DFT results

DFT-r2SCAN predicts that CsSiH5 (Imma, orthorhombic) has an energy separation between the two highest valence bands of 0.24 eV.